Computed values

C12H7NO3 [P-1, triclinic] | HISS | calculated smallest direct gap: 3.329 eV